formula; space group; theory; energy of mixing ΔE_mix (reference states: H₂InI₅ and H₂InBr₅, both in space group P1) [meV per atom]
H₂InI₃Br₂; P1, No. 1; PBEsol+D3(BJ); 11.94
H₂InI₂Br₃; P1, No. 1; r2SCAN+D4; 10.89